Computed values

DFT (r2SCAN) predicts that ThAuSi (space group P-6m2) has a field gradient Vzz (Au) of 11.7 ×10²¹ V/m² and a field gradient's asymmetry (Au) of 0.00.